When half-Heusler HoAuPb is calculated with HSE12s, the magnetic moment per atom is 1.1 Bohr magnetons per atom.

When the (10-10) surface of Au5Cu (space group P-62m) (8.5 Å film) is calculated with EAM (force field), the γ_surf is 1.2 J/m2.

When Zr3TiO8 (space group Cmmm) is calculated with DFT (PBEsol), the mean atomic volume is 12 Å³ per atom.

When neutral gallium on the tellurium site in MnGa₂S₃Te (space group P1) (supercell of 35 atoms) is calculated with DFT (PBEsol), the total spin magnetic moment of the cell is 24 μ_B and the highest spin moment of any atom is 4.097 μ_B.

When La8Sb4AsS3 (space group C2/m) is calculated with DFT (r2SCAN), the density of states N(E) averaged over approximately EF ± 0.4 eV is 0.380 states/eV per atom, the modulus of rigidity (Hill average) is 37.18 GPa, the Young's modulus (Voigt–Reuss–Hill average) is 93.50 GPa, the excess enthalpy over a mechanical mixture of R-3m La₈As₅S₃ and R-3m La₈Sb₅S₃ is 18.34 meV/atom, the Hill-averaged Poisson ratio is 0.258 and the longitudinal sound velocity vl (polycrystalline) is 4.384 km/s.

When the (010) face of CaScNi₂Al₄ (space group Amm2) (slab thickness = 8.0 Å) is calculated with hybrid DFT (HSE06) (remark: doubtful: it includes the strain energy of another functional's geometry), the γ_surf is 1.6 J/m2.

When an isolated sheet of In₂Te₅ (space group C2/m) (number of layers: 3) is calculated with DFT (LDA), the CBM depth below vacuum is 4.3 eV.

When the (100) face of BaIrRhB₂ (space group I-4m2) (slab thickness = 7.8 Å) is calculated with DFT (r2SCAN), the density of states N(E) averaged over approximately EF ± 0.2 eV is 0.309 states/eV per atom.

When the (110) face of Rh₂In₅ (space group C2/m) (slab thickness = 11.1 Å) is calculated with hybrid DFT (HSE06), the computed band gap Eg is 0.0 eV.

When the (110) face of ScTiIrNi (space group F-43m) (slab thickness = 6.6 Å) is calculated with PBEsol+DMFT, the computed band gap Eg is 0.0 eV.

When the (010) face of U₂CrN₃ (space group Immm) (slab thickness = 5.5 Å) is calculated with DFT (PBEsol) (remark: doubtful), the magnetic moment per atom is 0.8 Bohr magnetons per atom.

When Cu₂I₃ (space group Cc) is calculated with DFT (r2SCAN), the unit-cell edge length a is 7.253 Å, the cell parameter along the b axis is 12.59 Å, the lattice constant c is 7.187 Å, the ρ_calc is 5.433 g/cm³, the average nearest-neighbor distance ⟨dNN⟩ is 2.554 Å and the lattice angle β of the conventional cell is 108.9 °.

When the (010) face of URuB₄ (space group Cmmm) (slab thickness = 14.0 Å) is calculated with PBEsol+SOC, the E_vac − EF is 3.3 eV.

When Se substituting for O (site 2 of 3) in BaWO4 (space group P21/m) (1 in 16) is calculated with WC, the computed width of the largest electronic gap close to EF is 2.225 eV and the computed electronic gap between occupied and empty levels is 2.225 eV.

When the (010) face of WIrRh (space group P2₁/m) (slab thickness = 10.8 Å) is calculated with mBEEF (remark: doubtful: it includes the strain energy of another functional's geometry), the γ_surf is 2.7 J/m2.

When the (11-20) face of Fe₂Co₂Ni (space group R3m) (slab thickness = 4.9 Å) is calculated with AM05, the E_vac − EF is 3.7 eV.